When a neutral missing vanadium atom in tavorite VPO4F (28-atom cell) is calculated with GGA-PBEsol, the total spin magnetic moment of the cell is 1 Bohr magnetons and the maximum spin magnetic moment on a single atom is 0.223 Bohr magnetons.
We ran GGA-PBEsol on a neutral missing Ba atom (site 2 of 2) in trigonal BaBr2 (space group No. 157) (27-atom cell) and found that its total spin magnetic moment of the cell is 0.008 Bohr magnetons and its maximum spin magnetic moment on a single atom is 0.001 Bohr magnetons.